First-principles data

At the ωB97M-V//r²SCAN+rVV10 level, the reaction O-H* + HfCl4 → O-HfCl3* + HCl at a full inhibitor layer of imidazole (bound by imidazole + OH* → C3H3N2* + H2O; 3.3 per nm²) on amorphous HfO2 with 6.7 OH per nm² (1.19 nm² cell) (remark: not checked against measurements; an unconfirmed saddle; one patch of a glass that a learned potential made) shows an E_TS relative to the separated reactants of -1.20 eV, an activation barrier from the adsorbed state of 1.12 eV and a shift of the transition-state energy by the inhibitor, inhibited less uninhibited surface, each at its best site of 0.40 eV.
At the rev-vdW-DF2//r²SCAN+rVV10 level, Mo(CO)6 adsorbed on a full inhibitor layer of iodoethane (bound by EtI → C2H5* + I*; 1.7 per nm²) on TiN(100) (clean surface) (slab cell with a surface area of 1.78 nm²) (remark: not checked against measurements; its electronic state is in doubt) shows an adsorption energy of the intact molecule, negative when bound of -1.05 eV.